{"compound": "Na2LaSbTeS3", "space_group": "Pm, monoclinic", "method": "PET-OMAD-S (machine-learned potential)", "remark": "doubtful: the cell and its end members may not have kept one structure", "excess enthalpy over a mechanical mixture of P2/m Na2LaSbTe4 and P2/m Na2LaSbS4 [meV/atom]": -7.154}
{"compound": "Na2LaSbTe3S", "space_group": "Pm, monoclinic", "method": "GGA-PBEsol", "remark": "doubtful: the cell and its end members may not have kept one structure", "excess enthalpy over a mechanical mixture of P2/m Na2LaSbTe4 and P2/m Na2LaSbS4 [meV/atom]": -0.189}